compound, space group, system, functional, remark, lattice thermal conductivity κ_L along c at 300 K [W m-1 K-1], expt.
GeSi3, P3m1, +0.8% (0001) biaxial strain, PBEsol, doubtful, 39.30, "Si0.75Ge0.25 (alloy, amorphous): thermal conductivity = 0.76 W/(m K) (film, differential 3-omega)"
Al2GaN3, I4/mmm, +1% uniaxial strain parallel to [100], PBEsol, doubtful, 17.91, -
BInN2, I-42d, -, PBEsol, doubtful, 21.32, -
Zn2SSe, P-4m2, -, PBEsol, doubtful, 17.12, -